{"compound": "RbMgAgTe2", "space_group": "I-4m2", "method": "SOGGA", "remark": "doubtful", "directional harmonic mean hole mass ⟨1/mh*⟩⁻¹ [m_e]": 0.962}
{"compound": "GaIrTiMg", "space_group": "F-43m, No. 216", "method": "DFT (r2SCAN)", "directional harmonic mean hole mass ⟨1/mh*⟩⁻¹ [m_e]": 0.678}
{"compound": "CaTlBr3", "space_group": "P21/m", "method": "TASK", "remark": "doubtful", "directional harmonic mean hole mass ⟨1/mh*⟩⁻¹ [m_e]": 1.157}
{"compound": "FeSi-type OsSi", "method": "DFT (r2SCAN)", "remark": "doubtful: two programs disagree under PBEsol", "directional harmonic mean hole mass ⟨1/mh*⟩⁻¹ [m_e]": 0.971}
{"compound": "AlIn4P3As2", "space_group": "I-4m2, No. 119", "method": "SG4", "directional harmonic mean hole mass ⟨1/mh*⟩⁻¹ [m_e]": 0.121}
{"compound": "AlZrTaO6", "space_group": "P42nm", "method": "MS0", "directional harmonic mean hole mass ⟨1/mh*⟩⁻¹ [m_e]": 1.972}
{"compound": "CsC2N5", "space_group": "C2/c", "method": "DFT (r2SCAN)", "remark": "doubtful", "directional harmonic mean hole mass ⟨1/mh*⟩⁻¹ [m_e]": 5.639}
{"compound": "Sb2SnTe5", "space_group": "P1", "method": "MS-B86bl", "remark": "doubtful", "directional harmonic mean hole mass ⟨1/mh*⟩⁻¹ [m_e]": 0.600}